Compound; Symmetry; System; Theory; Result
Ba₂SnS₃F₂; #62; (111) surface plane, outermost layer half a plane of S, subsurface half a plane of S, half a plane of Sn, half a plane of S and Sn, from the bulk band edges; HSE06 hybrid DFT; electron affinity 3.16 eV
monoclinic potassium erbium double tungstate; -; Vac_K⁰ center, under potassium-rich conditions; r2SCAN meta-GGA; formation energy 5.91 eV